Computed values

crystal  symmetry  theory  remark  result
SrPt3Cu2  P6/mmm  r2SCAN+rVV10  -  elongation of the equilibrium shape 1.08; flatness of the equilibrium shape 1; share of the equilibrium shape on its main form of face 23 %; mean surface energy of the equilibrium shape 1.846 J/m²; formation energy of a 5 nm particle -0.317 eV per atom; sphericity of the equilibrium shape 0.98
Y4TaN5  I4  r²SCAN  -  elongation of the equilibrium shape 1; flatness of the equilibrium shape 1.07; share of the equilibrium shape on its main form of face 64 %; mean surface energy of the equilibrium shape 1.195 J/m²; formation energy of a 5 nm particle -1.627 eV per atom; sphericity of the equilibrium shape 0.82
Pd3Te4  C2/m  r²SCAN  -  elongation of the equilibrium shape 1.1; flatness of the equilibrium shape 1.51; share of the equilibrium shape on its main form of face 32 %; mean surface energy of the equilibrium shape 0.332 J/m²; formation energy of a 5 nm particle -0.277 eV per atom; sphericity of the equilibrium shape 0.87
SrInBi  Pnma  r2SCAN+rVV10  -  elongation of the equilibrium shape 1; flatness of the equilibrium shape 1.12; share of the equilibrium shape on its main form of face 39 %; mean surface energy of the equilibrium shape 0.575 J/m²; formation energy of a 5 nm particle -0.558 eV per atom; sphericity of the equilibrium shape 0.93
Ca4Fe9O17  C2  r²SCAN  -  elongation of the equilibrium shape 1.158; flatness of the equilibrium shape 1.03; share of the equilibrium shape on its main form of face 26 %; mean surface energy of the equilibrium shape 1.07 J/m²; formation energy of a 5 nm particle -2.000 eV per atom; sphericity of the equilibrium shape 0.92
SrAcBi6  P4/mmm  r2SCAN+rVV10  -  elongation of the equilibrium shape 1; flatness of the equilibrium shape 1.02; share of the equilibrium shape on its main form of face 35 %; mean surface energy of the equilibrium shape 0.618 J/m²; formation energy of a 5 nm particle -0.418 eV per atom; sphericity of the equilibrium shape 0.96
Pb7Bi  Fm-3m  r2SCAN+rVV10  -  elongation of the equilibrium shape 1; flatness of the equilibrium shape 1; mean surface energy of the equilibrium shape 0.465 J/m²; formation energy of a 5 nm particle 0.121 eV per atom; sphericity of the equilibrium shape 0.96
PrRhBr  P-3m1  r2SCAN+D4  -  elongation of the equilibrium shape 1; flatness of the equilibrium shape 11.33; share of the equilibrium shape on its main form of face 85 %; mean surface energy of the equilibrium shape 0.21 J/m²; sphericity of the equilibrium shape 0.41
Mg3Pd  P63/mmc  r²SCAN  -  elongation of the equilibrium shape 1; flatness of the equilibrium shape 1.061; share of the equilibrium shape on its main form of face 27 %; mean surface energy of the equilibrium shape 0.95 J/m²; formation energy of a 5 nm particle -0.256 eV per atom; sphericity of the equilibrium shape 0.97
MgAu2F8  P21/c  r²SCAN  -  elongation of the equilibrium shape 1; flatness of the equilibrium shape 1.53; share of the equilibrium shape on its main form of face 34 %; mean surface energy of the equilibrium shape 0.35 J/m²; formation energy of a 5 nm particle -1.877 eV per atom; sphericity of the equilibrium shape 0.90
NbMn2  P63/mmc  r²SCAN  -  elongation of the equilibrium shape 1.12; flatness of the equilibrium shape 1; share of the equilibrium shape on its main form of face 39.8 %; mean surface energy of the equilibrium shape 2.31 J/m²; formation energy of a 5 nm particle 0.206 eV per atom; sphericity of the equilibrium shape 0.97
NiAs2O4  P4_2/mbc  r2SCAN+U  -  elongation of the equilibrium shape 1.85; flatness of the equilibrium shape 1; share of the equilibrium shape on its main form of face 52 %; mean surface energy of the equilibrium shape 0.44 J/m²; formation energy of a 5 nm particle -1.306 eV per atom; sphericity of the equilibrium shape 0.86
Sn2Te3  R-3m  r2SCAN+rVV10  -  elongation of the equilibrium shape 1; flatness of the equilibrium shape 2.11; share of the equilibrium shape on its main form of face 41 %; mean surface energy of the equilibrium shape 0.297 J/m²; formation energy of a 5 nm particle -0.150 eV per atom; sphericity of the equilibrium shape 0.83
CoB  Pnma  r2SCAN+rVV10  -  elongation of the equilibrium shape 1.11; flatness of the equilibrium shape 1.09; share of the equilibrium shape on its main form of face 28 %; mean surface energy of the equilibrium shape 3.192 J/m²; formation energy of a 5 nm particle -0.110 eV per atom; sphericity of the equilibrium shape 0.94
TmNi3As2  C2/m  r2SCAN+rVV10  -  elongation of the equilibrium shape 1.04; flatness of the equilibrium shape 1.067; share of the equilibrium shape on its main form of face 42 %; mean surface energy of the equilibrium shape 1.53 J/m²; formation energy of a 5 nm particle -0.601 eV per atom; sphericity of the equilibrium shape 0.92
MgCoNi  Amm2  r²SCAN  -  elongation of the equilibrium shape 1.05; flatness of the equilibrium shape 1.02; mean surface energy of the equilibrium shape 1.72 J/m²; formation energy of a 5 nm particle 0.105 eV per atom; sphericity of the equilibrium shape 0.96
Sc2Co  I4/mcm  r²SCAN  with most of the surface rearranged  elongation of the equilibrium shape 1.32; flatness of the equilibrium shape 1; mean surface energy of the equilibrium shape 1.19 J/m²; formation energy of a 5 nm particle 0.046 eV per atom; share of the equilibrium shape on {001} 1 %
orthorhombic Ta3N5  -  r2SCAN+rVV10  -  elongation of the equilibrium shape 1.052; flatness of the equilibrium shape 1.06; share of the equilibrium shape on its main form of face 43 %; mean surface energy of the equilibrium shape 1.54 J/m²; formation energy of a 5 nm particle -1.149 eV per atom; sphericity of the equilibrium shape 0.88
BaIn4Se7  Pmn2_1  r2SCAN+rVV10  with most of the surface rearranged  elongation of the equilibrium shape 1.041
Sn5Te6  R-3m  r2SCAN+rVV10  -  elongation of the equilibrium shape 1; flatness of the equilibrium shape 2.19; share of the equilibrium shape on its main form of face 46 %; mean surface energy of the equilibrium shape 0.285 J/m²; formation energy of a 5 nm particle -0.183 eV per atom; sphericity of the equilibrium shape 0.81
SrIn4  I4/mmm  r2SCAN+rVV10  -  elongation of the equilibrium shape 1.08; flatness of the equilibrium shape 1; share of the equilibrium shape on its main form of face 56 %; mean surface energy of the equilibrium shape 0.604 J/m²; formation energy of a 5 nm particle -0.267 eV per atom; sphericity of the equilibrium shape 0.94
Lu2RuSn2  C2/m  r²SCAN  -  elongation of the equilibrium shape 1.21; flatness of the equilibrium shape 1.09; share of the equilibrium shape on its main form of face 23.8 %; mean surface energy of the equilibrium shape 1.10 J/m²; formation energy of a 5 nm particle -0.412 eV per atom; sphericity of the equilibrium shape 0.92
HfSnO4  Cmmm  r²SCAN  -  elongation of the equilibrium shape 1.19; flatness of the equilibrium shape 1.125; share of the equilibrium shape on its main form of face 37 %; mean surface energy of the equilibrium shape 1.49 J/m²; formation energy of a 5 nm particle -2.660 eV per atom; sphericity of the equilibrium shape 0.93
TiIrO4  Cmmm  r²SCAN  -  elongation of the equilibrium shape 1.14; flatness of the equilibrium shape 1.421; share of the equilibrium shape on its main form of face 35 %; mean surface energy of the equilibrium shape 1.39 J/m²; formation energy of a 5 nm particle -1.942 eV per atom; sphericity of the equilibrium shape 0.89
HfTaSi  I4/mmm  r²SCAN  -  elongation of the equilibrium shape 1; flatness of the equilibrium shape 1.06; mean surface energy of the equilibrium shape 2.295 J/m²; formation energy of a 5 nm particle -0.377 eV per atom; sphericity of the equilibrium shape 0.93
MgTi  P4/nmm  r²SCAN  -  elongation of the equilibrium shape 1; flatness of the equilibrium shape 1.247; share of the equilibrium shape on its main form of face 29 %; mean surface energy of the equilibrium shape 1.11 J/m²; formation energy of a 5 nm particle 0.235 eV per atom; sphericity of the equilibrium shape 0.92
RbMn4Se8  R-3m  r²SCAN  with most of the surface rearranged  elongation of the equilibrium shape 1; flatness of the equilibrium shape 2.14; share of the equilibrium shape on its main form of face 56 %; mean surface energy of the equilibrium shape 0.209 J/m²; formation energy of a 5 nm particle -0.754 eV per atom
BaNb4O11  P6_322  r²SCAN  -  elongation of the equilibrium shape 1.206; flatness of the equilibrium shape 1; mean surface energy of the equilibrium shape 0.89 J/m²; formation energy of a 5 nm particle -2.904 eV per atom; sphericity of the equilibrium shape 0.97
Sr2Pd3Sb3  Immm  r2SCAN+rVV10  -  elongation of the equilibrium shape 1.12; flatness of the equilibrium shape 1.05; mean surface energy of the equilibrium shape 0.899 J/m²; formation energy of a 5 nm particle -0.711 eV per atom; sphericity of the equilibrium shape 0.94
ordered Mg0.4Zn0.6Se  I-4m2  r2SCAN+rVV10  -  elongation of the equilibrium shape 1; flatness of the equilibrium shape 1.02; share of the equilibrium shape on its main form of face 63 %; mean surface energy of the equilibrium shape 0.57 J/m²; formation energy of a 5 nm particle -0.949 eV per atom; sphericity of the equilibrium shape 0.91
LuCuO2  R-3m  r2SCAN+rVV10  -  elongation of the equilibrium shape 1.43; flatness of the equilibrium shape 1; share of the equilibrium shape on its main form of face 78 %; mean surface energy of the equilibrium shape 1.127 J/m²; formation energy of a 5 nm particle -2.460 eV per atom; sphericity of the equilibrium shape 0.86
CaIn2Sb2  P6_3/mmc  r2SCAN+rVV10  -  elongation of the equilibrium shape 1.15; flatness of the equilibrium shape 1; share of the equilibrium shape on its main form of face 37 %; mean surface energy of the equilibrium shape 0.705 J/m²; formation energy of a 5 nm particle -0.396 eV per atom; sphericity of the equilibrium shape 0.96